{"compound": "C15 ZrFe₂", "method": "EAM (force field)", "lowest zone-center optical phonon frequency (negative if imaginary) [cm-1]": 178.8}
{"compound": "t-hafnium oxide", "system": "-1% uniaxial strain along [001]", "method": "PBEsol", "lowest zone-center optical phonon frequency (negative if imaginary) [cm-1]": 105.6}